{"compound": "Br1 N1 W1", "system": "isolated sheet", "method": "r2SCAN", "remark": "doubtful", "work function [eV]": 5.27}
{"compound": "Mo1 Re1 S4", "system": "isolated sheet", "method": "LDA", "work function [eV]": 4.58}